Computed values

We ran DFT-r2SCAN on Ti replacing Hf in HfPd$_5$Al (#123) (with 12.5% titanium) and found that its cell parameter a is 4.005 Å, its c lattice constant is 6.904 Å, its doped-site bond distance d$_{avg}$, averaged over the 12 nearest neighbours is 2.782 Å and its per-atom volume change ΔV/V$_0$ is -0.466 %. We ran DFT (LDA) on a neutral Sc vacancy in thortveitite (Sc2Si2O7) (C2/m) (33-atom cell, from the pure elements) (remark: doubtful: it includes the strain energy of another functional's geometry) and found that its E$_f$ is 15.00 eV.